Compound; System; Method; Remark; Isotropic hyperfine coupling constant of ¹⁸¹Ta [MHz]
ferroelectric orthorhombic HfO₂; Ta_{Hf}-Zr_{Hf} complex, charge 0, spin 1/2, about C1 symmetry, nucleus: Ta with 7 O at 2.02 to 2.26 Å, part of the defect and with the most spin; DD-PBE0 on HSE06 geometries; "transition-metal guests' couplings missed their lab check; much of the isotropic part may be the PAW potential's error; the PAW potential made test molecules' isotropic parts too large; the electron may be partly the host's own; the orbital term is left out, and may be large; the isotropic part lacks core polarization"; -544